Simulation summary

- KNO (P2$_1$/c, no. 14): PBEsol, quasi-harmonic to first order mean linear thermal expansion at 300 K by PBEsol 38.5 10⁻⁶/K, mean Grüneisen parameter at 300 K by PBEsol 1.69, thermal pressure coefficient at 300 K by PBEsol 3.38 MPa/K